First-principles data

PET-OMAD-S (machine-learned potential) predicts that Li_Zn (site 3 of 3) in Zn5CdTe6 [P-4m2, #115] (site fraction 1/10) has an energy of substitution of -0.17 eV.
DFT-PBEsol predicts that Al4Ni2ScCa (010) [Amm2, #38] (10.0 Å thick film) has a WF of 4.03 eV.
PBEsol+DMFT gives CoIr3 (11-20) [R-3m, #166] (4.0 Å thick film) a largest paramagnetic-state d-shell local moment at long times of 1.030 Bohr magnetons, a largest instantaneous d-shell moment m_inst of 1.744 Bohr magnetons and a quasi-particle mass in units of the bare band mass of 1.824.
DFT-PBEsol gives Fe_Mo in AlMoW2 [Ama2, #40] (site fraction 1/8) an energy of substitution of 0.81 eV.